Computed values

## CuGaO2 (Pna21)
r²SCAN results
magnetic moment: 0.00 μB per atom

## Mn₃Pd₂Ge₄ (#6)
r²SCAN results
magnetic moment: 0.00 μB per atom

## W(N₃)₆ (#147)
r²SCAN+rVV10 results
magnetic moment: 0.00 μB per atom

## Ca₃WO₆ (#14)
r²SCAN+rVV10 results
magnetic moment: 0.00 μB per atom

## Tl3BiSe3 (R3m)
r²SCAN results
magnetic moment: 0.00 μB per atom

## Rb₂ZrSb₂Te₆ (#12)
r²SCAN+rVV10 results
magnetic moment: 0.00 μB per atom

## Ta₃Nb₂O₁₁BrF (#1)
r²SCAN+D4 results
magnetic moment: 0.00 μB per atom

## Zn2GaSbN4 (Pmn21)
r²SCAN results
magnetic moment: 0.00 μB per atom